First-principles data

[r2SCAN meta-GGA] Sc3BiTe5Se (space group P21/m): volume per atom = 30.4 A^3/atom
[DFT-LDA] CTe2 (space group Cmce), at 3 GPa: DOS near EF (about ±0.2 eV) = 0.245 states/eV per atom
[HSE06 hybrid DFT] rhombohedral cesium bismuth sulfide CsBiS2 (space group R3m, rhombohedral): ΔEf = -0.79 eV atom⁻¹
[vdW-DF-cx] MgLa2SiO6 (space group R-3) (remark: doubtful: it includes the strain energy of another functional's geometry): ΔEf = -3.39 eV atom⁻¹
[DFT (PBEsol)] orthorhombic intermetallic Zr4InBi (space group Cmmm, orthorhombic), (100) in-plane biaxial strain of +2%: calculated energy gap = 0.00 eV
[MS-PBEl] rhombohedral Pb4GeS2Se3 (space group R-3m, rhombohedral) (remark: doubtful: it includes the strain energy of another functional's geometry): ΔEf = -0.39 eV atom⁻¹
[PET-MAD-S 1.6 (machine-learned potential)] In3AlGa2As3Sb3 (space group P31m): C44 = 22.28 GPa, ν_VRH = 0.277, Vickers hardness predicted by an empirical model = 4.134 GPa, longitudinal acoustic velocity (polycrystalline average) = 4.093 km s⁻¹, polycrystalline shear wave velocity = 2.273 km s⁻¹, Debye temperature derived from elastic moduli = 246.1 K
[HSE06 hybrid DFT] orthorhombic intermetallic Hf5ZrMnMg5 (space group Imm2, orthorhombic) (remark: doubtful: it includes the strain energy of another functional's geometry): ΔEf = 0.26 eV atom⁻¹